1. dissociation of adsorbed CH3N into adsorbed CH3 and N on Ru(10-11): harmonic transition-state theory on r2SCAN+rVV10//rev-vdW-DF2 (remark: the same calculation in rev-vdW-DF2 missed its lab check on barriers) log10 of the forward rate constant in s⁻¹ at 200 °C -3.6, log10 of the forward rate constant in s⁻¹ at 300 °C -0.5, log10 of the forward rate constant in s⁻¹ at 400 °C 1.6, log10 of the reverse reaction rate per site in s⁻¹ at unit coverages and 300 °C -5.4
2. the reaction Mo(CH2CHCH2)Cp(CO)2* → Mo(CH2CHCH)Cp(CO)2* + H* on Mo(110) precovered with 2.9 CH2CHCH2 per nm², 1.75 nm² cell: harmonic transition-state theory on optB88-vdW//rev-vdW-DF2 (remark: the same calculation in rev-vdW-DF2 missed its lab check on clean surfaces' barriers; the layer rearranges into a higher form than its reference, and a lower one may exist; an adsorbed state may be short-lived; the search may have missed a lower arrangement of the layer; only an estimate, as no saddle converged; may be too fast, as any rise to the separated fragments isn't counted) log10 of the forward rate constant in s⁻¹ at 200 °C 10.3, log10 of the forward rate constant in s⁻¹ at 300 °C 10.8, log10 of the forward rate constant in s⁻¹ at 400 °C 11.1